Ta3C [Cmcm], on the lattice of V3C
functional: r2SCAN meta-GGA
reflectance at 589 nm: 59.16 %
refractive index at 589 nm: 3.901
extinction coefficient at 589 nm: 3.767
refractive index at 193 nm: 2.550
extinction coefficient at 193 nm: 2.552